With DFT-PBE, we obtain for the (110) surface of NbNO in I41md (7.0 Å film) a surface energy of 1.3 J/m².
Calculations on a (001)-oriented surface of MoAlB MAB phase (film 7.7 angstroms in thickness) with PET-OMat-S (machine-learned potential) yield a surface energy of 2.7 J/m².
Calculations on a (11-20)-oriented surface of L11 NiCu (film 7.5 angstroms in thickness) with SevenNet-0 (machine-learned potential) yield a surface energy of 1.7 J/m².
Calculations on the (100) surface of Hg2ZnTeS2 in Imm2 (6.4 Å film) with DFT-r2SCAN yield a surface energy of 0.3 J/m².